Computed values

bare CoSi2(111), ending in a Si-Co-Si trilayer, surface Si atom (bonded to 3 Co and 2 Si, and to I of the adsorbate; 0.1 Å below the adsorbate-free surface's top heavy atom; one of 2 alike) beside intact adsorbed SiI4, coverage 0.91 per nm² / r2SCAN+rVV10 (remark: at best metastable, as a reacted form is lower) / minimum Si–Co bond length 2.19 Å / max. Si-Co bond distance 2.31 Å / lower end of the Si–Si bond-length range 2.51 Å / longest Si–Si bond length 2.58 Å / substrate–adsorbate bond distance d(Si–I) 2.72 Å